When In2VSe4 [P-3m1] is calculated with r²SCAN+rVV10, the volume is 26.5 Å³ per atom.